evGW0 gives chalcopyrite AgInS2 [I-42d] (on the r2SCAN structure) a theoretical minimum vertical gap between the valence and conduction bands of 1.87 eV. Measurements on AgInS2 (I-42d) find a band gap of 1.9 eV (chalcopyrite, 298 K, low-temperature form).
G0W0 from HSE06 predicts that Pb4V2O4(Se2O5)(SeO3)4 [Fdd2] (on the r2SCAN structure) has a theoretical minimum vertical gap between the valence and conduction bands of 4.47 eV.
r2SCAN+rVV10 gives Br2HNp [P6_3/mmc] a theoretical minimum vertical gap between the valence and conduction bands of 1.71 eV.
hybrid DFT (HSE06) gives K2MgO12Os3 [R-3m] a theoretical minimum vertical gap between the valence and conduction bands of 0.60 eV.
GW (G0W0 from r2SCAN) gives CuS2Tb [P2_1/c] (remark: 4f levels left out) a theoretical minimum vertical gap between the valence and conduction bands of 2.30 eV.
hybrid DFT (HSE06) predicts that CrNa3Pu2Te6 [C2/m] has a theoretical minimum vertical gap between the valence and conduction bands of 1.14 eV.
hybrid DFT (HSE06) gives NaLiCe2S4 [Imma] a theoretical minimum vertical gap between the valence and conduction bands of 2.50 eV.
GW (G0W0 from r2SCAN) predicts that BCuHg2S4 [I-4] has a theoretical minimum vertical gap between the valence and conduction bands of 1.10 eV, a theoretical energy gap including spin-orbit interaction of 1.09 eV and a theoretical minimum vertical band gap in the presence of SOC of 1.09 eV.
hybrid DFT (HSE06) predicts that Ba2O6TaYb [R-3] has a theoretical minimum vertical gap between the valence and conduction bands of 5.03 eV.
hybrid DFT (HSE06) predicts that Cl3ORb6 [R-3c] has a theoretical minimum vertical gap between the valence and conduction bands of 0.93 eV.
hybrid DFT (HSE06) predicts that Br5KRu [P-1] has a theoretical minimum vertical gap between the valence and conduction bands of 1.27 eV.
GW (G0W0 from r2SCAN) predicts that beta-AgGaO2 has a theoretical minimum vertical gap between the valence and conduction bands of 2.40 eV, a theoretical energy gap including spin-orbit interaction of 2.26 eV and a theoretical minimum vertical band gap in the presence of SOC of 2.32 eV. As measured, it has a band gap of 2.18 eV (β, cristobalite structure).